First-principles data

sandwich of non-crystalline HfO2 between TiN(001) slabs (oxygen content raised by 5.2 atoms per nm²), Hf atom (bonded to 7 O at 2.07 to 2.24 Å and 1 N at 2.73 Å; bonded to the added O; 2.6 Å into the amorphous HfO2 from the electrode's outer plane) at interstitial O (1.8 Å into the amorphous HfO2 from the electrode's outer plane) in a stack / PBEsol ΔSCF on r²SCAN geometries (remark: atoms' shifts narrowly missed their lab check; one small model of the interface; the stack has a lower, rebuilt form; includes a wider rearrangement of the stack; atoms move off their sites; the oxide's binding energies are probably too high) / Hf 4f binding energy relative to gas-phase HfF4 (solid referenced to the Fermi level, gas to the vacuum level): -9.05 eV